Calculated properties

Within r2SCAN+rVV10, a bilayer of H-MoSTe (S-Mo-Te from the bottom) on H-MoSTe (Te-Mo-S from the bottom) sliding from AbA BcB to AbA CaC stacking (sites lettered from the bottom, anions in capitals) (remark: not checked against measurements) is found to have a line energy of a shear domain wall in the Frenkel-Kontorova model of 0.925 eV/nm, a tensile domain wall energy γ_DW from the Frenkel-Kontorova model of 1.478 eV/nm and a FK-model width of a tensile domain boundary of 6.03 nm.

a two-layer WSSe stack with atomic planes S, W, Se, Se, W, S from bottom to top, under interlayer sliding from AbA BcB into AbA CaC stacking (at +2% biaxial strain, sites lettered from the bottom, anions in capitals) was studied in rev-vdW-DF2 (remark: not checked against measurements; sensitive to the choice of valence shells), where its line energy of a shear domain wall in the Frenkel-Kontorova model equals 0.898 eV/nm, its tensile domain wall energy γ_DW from the Frenkel-Kontorova model equals 1.417 eV/nm and its FK-model width of a tensile domain boundary equals 6.30 nm.